Computed values

[RPBE] normal Hf-O bond at the orthorhombic Hf₀.₅Zr₀.₅O₂(100)/amorphous Al₂O₃ interface, 0.0 Å into the amorphous Al2O3 from interface 1, total charge 0, reaction: among the atoms of Hf-O + H2O, a step that breaks Al-O, Al-O, Al-O and O-H and forms Zr-O, Hf-O, Al-O, Al-O, Al-O and O-H (remark: one path at one site in one model; a more direct path may be much lower; not checked against measurements): energy of the transition state relative to the neutral site alone and H2O in the gas = 1.87 eV
[RPBE] regular C-O bond near the SiO₂/4H-SiC(11̄00) interface, 0.4 Å into the amorphous SiO2 from interface 1, total charge 0, reaction: C-O + H2O → C-OH + H-O (remark: one path at one site in one model; may include a change elsewhere in the stack; not checked against measurements): energy of the transition state relative to the neutral site alone and H2O in the gas = 2.96 eV